{"formula": "β-Ga2O3", "case": "N at an interstitial site, ground-state structure at each charge state q", "xc": "r²SCAN", "remark": "the supercell may bias an open shell's anisotropy; not checked against measurements", "slope of the formation energy with tensile biaxial strain in the (001) plane (charge 0) [meV/%]": -157, "slope of the formation energy with tensile strain under uniaxial stress along [100] (charge 0) [meV/%]": -12}